Calculated properties

1. InSb2Se (P21/m): r2SCAN+rVV10 elastic stiffness C44 22.4 GPa, elastic stiffness C55 9.9 GPa, elastic stiffness C66 14.5 GPa, elastic stiffness C15 -12.6 GPa, elastic stiffness C25 1.7 GPa, elastic stiffness C35 -3.8 GPa
2. Y2Rh2Cu (No. 71): DFT-r2SCAN elastic stiffness C44 20.4 GPa, elastic stiffness C55 31.1 GPa, elastic stiffness C66 44.9 GPa
3. Mn2GeSe4 (I-4): r2SCAN+rVV10 elastic stiffness C16 2.4 GPa
4. CuMgSnS4 (No. 74): DFT-r2SCAN elastic stiffness C11 98.2 GPa, elastic stiffness C12 53.8 GPa, elastic stiffness C13 56.2 GPa, elastic stiffness C22 123 GPa, elastic stiffness C23 60.6 GPa, elastic stiffness C33 104 GPa
5. CrFeAlB2 (No. 38): DFT-r2SCAN elastic stiffness C44 162 GPa, elastic stiffness C55 141 GPa, elastic stiffness C66 205 GPa
6. CaCo2Ga9 (No. 191): DFT-r2SCAN elastic stiffness C11 167 GPa, elastic stiffness C12 79.0 GPa, elastic stiffness C13 43.8 GPa, elastic stiffness C33 142 GPa, elastic stiffness C44 51.4 GPa
7. Ca2Cr2O7 (No. 2): r2SCAN+U elastic stiffness C44 25.6 GPa, elastic stiffness C55 47.0 GPa, elastic stiffness C66 42.2 GPa, elastic stiffness C14 -1.5 GPa, elastic stiffness C15 -21.4 GPa, elastic stiffness C16 -21.5 GPa
8. Ta2PtSe7 (No. 12): r2SCAN+rVV10 elastic stiffness C46 -8.1 GPa